We ran HSE on ScPdZn (space group Cmcm) and found that its density of states N(E) averaged over approximately E$_F$ ± 0.2 eV is 0.438 states/eV per atom.

When NiCoGe$_4$ (space group R$\bar{3}$m) is calculated with DFT-LDA, the density of states N(E) averaged over approximately E$_F$ ± 0.2 eV is 0.318 states/eV per atom.

We ran AM05 on gupeiite (Fe$_3$Si) and found that its lowest Γ-point phonon frequency excluding acoustic modes (imaginary reported as negative) is 264.5 cm^-1.

We ran HISS on GaCu$_4$Fe$_3$ (space group P4/mmm) (cell parameters taken from Fe$_3$Co$_4$Ga) and found that its computed electronic band gap is 0.00 eV.

When orthorhombic CdSO4 (space group Cmcm) is calculated with GGA-PBEsol, the Voigt–Reuss–Hill shear modulus is 27.74 GPa, the Young's modulus (Voigt–Reuss–Hill average) is 72.14 GPa, the Poisson's ratio (Voigt–Reuss–Hill average) is 0.300, the speed of sound (longitudinal, polycrystalline) is 4.715 km s⁻¹ and the polycrystalline shear wave velocity is 2.518 km s⁻¹.

We ran GGA-PBEsol on TaGe (space group Cmcm) (on the lattice of HfGe) (remark: doubtful) and found that its average Fermi velocity is 4.740 10⁵ m/s.

When BiTaTi$_2$ (space group P4/mmm) is calculated with GGA-PBEsol, the mean atomic volume is 18.3 Å^3/atom.

When CdAg$_2$GeSe$_2$Te$_2$ (space group Fmm2) is calculated with PET-MAD-S 1.6 (machine-learned potential), the formation enthalpy is -0.28 eV/atom.

When ordered In$_{0.75}$Ga$_{0.25}$Se$_{0.75}$S$_{0.25}$ (space group R3m) is calculated with HSE06+D3(BJ) (remark: without LO-TO splitting), the ω$_{max}$(Γ) is 287 cm^-1.

We ran PET-OMat-S (machine-learned potential) on Lu$_3$C (space group Immm) and found that its lowest Γ-point phonon frequency excluding acoustic modes (imaginary reported as negative) is 90.96 cm^-1.

When Zn$_2$Fe$_2$Ge (space group P$\bar{3}$m1) is calculated with PET-OMat-S (machine-learned potential), the bulk modulus K is 104 GPa.

When Ge$_3$Ga$_3$Sb$_3$SeS$_2$ (space group P31m) (uniaxial strain ε = +1% along [11$\bar{2}$0]) is calculated with HISS, the computed electronic band gap is 1.05 eV.